Task: estimate the hybrid DFT (HSE06) result for tetragonal Mg<sub>2</sub>CaH<sub>6</sub> (P4/mmm).
Answer: HSE06 frequency of the strongest IR mode 583 1/cm, band strength A of the most intense infrared absorption with the HSE06 hybrid functional 7489 km/mol per formula unit, ΣI_IR/V (all modes, HSE06) 159.25 km/mol per Å³, strongest IR line intensity normalized to the sum of all IR intensities, calculated with HSE06 44 % and HSE06 maximum zone-center phonon frequency without the non-analytical term correction 1775 1/cm

Q: What does strained cells' levels (r²SCAN, without spin-orbit coupling) give for cubic HgMg<sub>3</sub>Te<sub>4</sub> (P-43m)?
A: The deformation potential constant E<sub>1</sub> for electrons is 1.7 eV.

Q: What does DFT (r2SCAN) give for monoclinic Pb<sub>4</sub>KSe<sub>5</sub> (C2/m)?
A: The ρ is 7.07 g cm⁻³, the energy above the convex hull of competing phases is 29 meV/atom, the atomization energy per atom is 3.21 eV atom⁻¹ and the electronic DOS g(E<sub>F</sub>) is 0.60 per eV per atom.

Q: What does r²SCAN+rVV10 give for BaIn2Bi (Cmcm)?
A: The magnetization M is 0.00 μB/atom.

Task: estimate the hybrid DFT (HSE06) result for cubic Ga<sub>2</sub>Sc<sub>4</sub>O (Fd-3m).
Answer: calculated band gap E<sub>g</sub> 0.00 eV

Task: estimate the DFT (r2SCAN) result for orthorhombic MgGe<sub>2</sub>O<sub>5</sub> (Cmcm).
Answer: E<sub>form</sub> -2.06 eV atom⁻¹

Task: estimate the HSEsol result for monoclinic GaLiSi<sub>2</sub>Se<sub>6</sub> (Cc) (remark: without LO-TO splitting).
Answer: highest Γ-point phonon frequency 500 1/cm

Task: estimate the r²SCAN+U result for BaSr2Y2Cu2PtO10 (C2/m).
Answer: rigidity modulus 51 GPa and Young's modulus 133 GPa

Q: What does Boltzmann equation in r²SCAN give for rhombohedral LaTlS<sub>2</sub> (R-3m)?
A: The Wigner coherence term as a fraction of the total lattice thermal conductivity at 300 K (r2SCAN, Boltzmann transport) is 6.20 %, the max-to-min anisotropy ratio of the phonon thermal conductivity at 300 K from r²SCAN BTE calculations is 2.11, the smallest eigenvalue of the κ<sub>L</sub> tensor at 300 K (r2SCAN-BTE) is 0.80 W/m-K, the mean relative phonon linewidth at 300 K (r2SCAN) is 4.8 % and the r2SCAN direction-averaged lattice thermal conductivity κ<sub>L</sub> at 300 K is 1.38 W/m-K.

Q: What does DFT (r2SCAN) give for a (0 0 1) slab of orthorhombic SnP<sub>4</sub>O<sub>12</sub> (Pbcn)?
A: The surface formation energy is 0.72 J/m^2.

Task: estimate the AMSET without the carriers' screening of phonons (r²SCAN's bands fitted to HSE06's, with spin-orbit coupling) result for rhombohedral HgMgTe<sub>2</sub> (R3m).
Answer: hole mobility at 600 K (AMSET) 22 cm²/(V s), maximum p-type power factor at 600 K from AMSET 8.1 μW/(cm K²), Seebeck coefficient calculated with AMSET at 600 K and a hole concentration of 10¹⁹ cm⁻³ 326 uV/K, figure of merit zT at 600 K and optimal hole doping, using an assumed value of κ<sub>l</sub> 0.31, μ<sub>h</sub> (AMSET, 600 K, second-best axis) 31 cm²/(V s) and Fröhlich scattering rate for holes in the pristine material at 600 K 160.7 per ps

Task: estimate the DFT (r2SCAN) result for a (11-20) slab of Chevrel-phase Mo<sub>6</sub>NaSe<sub>8</sub>.
Answer: surface formation energy 0.40 J/m^2

Task: estimate the r²SCAN+rVV10 result for tetragonal Pd<sub>2</sub>Ta<sub>3</sub> (I4/mmm).
Answer: E<sub>form</sub> -0.31 eV atom⁻¹

Q: What does r²SCAN, static, by perturbation theory give for Sb4S5 (P21)?
A: The static SHG d<sub>max</sub> (parallel polarizations) is 51.78 pm/V and the static powder d<sub>eff</sub> is 31.95 pm/V.

Task: estimate the DD-r²SCANH with spin-orbit coupling result for pyrochlore Ti<sub>2</sub>Lu<sub>2</sub>O<sub>7</sub>.
Answer: smallest vertical gap relative to the band gap E<sub>g</sub>, both from DD-r2SCANH 0.03 eV

Task: estimate the DFT (r2SCAN) result for MgCdSe2 (I-42d).
Answer: ρ 4.45 g cm⁻³, energy above the convex hull of competing phases 4 meV/atom and atomization energy per atom 3.07 eV atom⁻¹